Q: What does transition-state theory on rev-vdW-DF2//r2SCAN+rVV10 give for the reaction [CHO2]* + MoCl5 → Cl* + [CHO2]MoCl4 at a full inhibitor layer of HCOOH (bound by HCOOH + OH* → CHO2* + H2O; 4.1 per nm²) on amorphous SiO2 surface with an OH density of 4.1 nm⁻² (1.45 nm² cell, gas at 10 Pa) (remark: not checked against measurements; an unconfirmed saddle; one patch of a glass that a learned potential made; the slab has a lower form; with estimated vibrations)?
A: The Arrhenius activation energy of the reaction from the adsorbed state (400 °C) is 1.20 eV, the log10 of the rate constant of the reaction from the adsorbed state in s⁻¹ (400 °C) is 4.2, the log10 of the reverse rate constant in s⁻¹ (400 °C) is 7.9 and the log10 of the reaction probability per collision (400 °C) is -7.7.